| Formula | Space group | System | Theory | Result | expt. |
|---|---|---|---|---|---|
| Ba3Bi5O12 | Ia-3d | - | r2SCAN | crystal density 7.38 g/cm^3; energy relative to competing phases 120 meV/atom; E_coh 4.28 eV per atom; electronic DOS g(EF) 0.32 per eV per atom | - |
| Zn4TeSe2S | I-42m | - | r2SCAN | crystal density 5.17 g/cm^3; energy relative to competing phases 22 meV/atom; E_coh 2.81 eV per atom | - |
| Er7I12Ir | R-3, No. 148 | - | HSE06 | crystal density 6.30 g/cm^3; energy relative to competing phases -9 meV/atom | - |
| AsCdPSi | Cc, No. 9 | - | r2SCAN | crystal density 4.54 g/cm^3; energy relative to competing phases 3 meV/atom; E_coh 3.24 eV per atom | - |
| Ba5I4Sb | I4/m, No. 87 | - | r2SCAN | crystal density 5.04 g/cm^3; energy relative to competing phases 11 meV/atom; E_coh 3.39 eV per atom; electronic DOS g(EF) 0.55 per eV per atom | - |
| CsMgS3Sc | Cmcm, No. 63 | - | r2SCAN | crystal density 3.12 g/cm^3; energy relative to competing phases 34 meV/atom; E_coh 4.40 eV per atom | - |
| AgI2 | C2/m, No. 12 | - | r2SCAN+rVV10 | crystal density 5.95 g/cm^3; E_coh 2.18 eV per atom; electronic DOS g(EF) 0.55 per eV per atom | - |
| BiO4Ru | P21/c, No. 14 | - | r2SCAN | crystal density 8.20 g/cm^3; energy relative to competing phases -19 meV/atom; E_coh 4.50 eV per atom | - |
| scheelite-type AgTcO4 | I41/a | - | r2SCAN+rVV10 | crystal density 5.69 g/cm^3; energy relative to competing phases -166 meV/atom; E_coh 4.78 eV per atom | - |
| GeNbPt | Pnma, No. 62 | - | r2SCAN | crystal density 12.45 g/cm^3; energy relative to competing phases -9 meV/atom; E_coh 5.91 eV per atom; electronic DOS g(EF) 0.53 per eV per atom | - |
| CaCo2Si3 | I4/mmm | - | r2SCAN | crystal density 4.47 g/cm^3; energy relative to competing phases 151 meV/atom; E_coh 4.62 eV per atom; electronic DOS g(EF) 0.52 per eV per atom | - |
| BaZnIn6 | P4/mmm | - | r2SCAN | crystal density 6.69 g/cm^3; energy relative to competing phases 7 meV/atom; E_coh 2.56 eV per atom; electronic DOS g(EF) 0.28 per eV per atom | - |
| Y2Ru2O7 | Fd-3m | - | r2SCAN | crystal density 6.25 g/cm^3; energy relative to competing phases -38 meV/atom; E_coh 6.15 eV per atom | - |
| Bi6TeO12 | R-3 | - | r2SCAN+rVV10 | crystal density 8.97 g/cm^3; energy relative to competing phases 17 meV/atom; E_coh 4.05 eV per atom | - |
| lithium hexahydridoplatinate(IV) | Fm-3m, No. 225 | - | r2SCAN | crystal density 4.77 g/cm^3; energy relative to competing phases -44 meV/atom; E_coh 2.96 eV per atom | - |
| MnOs2Zr3 | P-3m1, No. 164 | - | r2SCAN | crystal density 10.96 g/cm^3; energy relative to competing phases 48 meV/atom; E_coh 6.50 eV per atom; electronic DOS g(EF) 0.58 per eV per atom | - |
| AuGeTe | Pmn21 | - | optB86b-vdW | crystal density 8.59 g/cm^3; energy relative to competing phases 33 meV/atom; electronic DOS g(EF) 0.34 per eV per atom | - |
| Na3MoN3 | Cc | - | r2SCAN | crystal density 3.26 g/cm^3; energy relative to competing phases -57 meV/atom; E_coh 3.86 eV per atom | - |
| Cu2MgSnS4 | I-42m | - | r2SCAN | crystal density 4.01 g/cm^3; energy relative to competing phases 19 meV/atom; E_coh 3.80 eV per atom | - |
| AlO5Ti2 | Cmcm, No. 63 | spin polarization neglected | r2SCAN | crystal density 3.91 g/cm^3; E_coh 6.64 eV per atom; electronic DOS g(EF) 0.342 per eV per atom | - |
| Magnéli phase O9V5 | - | - | r2SCAN+rVV10 | crystal density 4.78 g/cm^3; energy relative to competing phases -1 meV/atom; E_coh 6.31 eV per atom | - |
| GaO3V | P63/mmc, No. 194 | - | r2SCAN+U | crystal density 5.40 g/cm^3; energy relative to competing phases 63 meV/atom | - |
| rock-salt BaS | Fm-3m | - | r2SCAN+rVV10 | crystal density 4.31 g/cm^3; energy relative to competing phases -327 meV/atom; E_coh 5.10 eV per atom | density = 4.376 g/cm³ (cubic, 298 K), cohesive energy = 4.76 eV per atom (heats of formation) |
| Te4Y3 | R3m, No. 160 | - | vdW-DF-cx | crystal density 5.75 g/cm^3; energy relative to competing phases 90 meV/atom; electronic DOS g(EF) 0.28 per eV per atom | - |